Simulation summary

We ran r²SCAN+rVV10 on the reaction [C6H5N]H* + HfCp(NMe2)3 → [C6H5N]Hf(C5H5)(NMe2)2* + HNMe2 (HfCp(NMe2)3 = (cyclopentadienyl)tris(dimethylamido)hafnium) at a full inhibitor layer of aniline (bound by aniline + OH* → C6H6N* + H2O; 4.2 per nm²), less one molecule per cell, on amorphous HfO2 film surface with an areal OH density of 6.7/nm² (1.19 nm² cell) (remark: an unconfirmed saddle; one patch of a glass that a learned potential made) and found that its reacting H-N distance at the transition state (shorter of two) is 1.04 Å, its reacting H-N distance at the transition state (longer of two) is 1.91 Å, its reacting Hf-N distance at the transition state (shorter of two) is 2.32 Å and its reacting Hf-N distance at the transition state (longer of two) is 3.15 Å.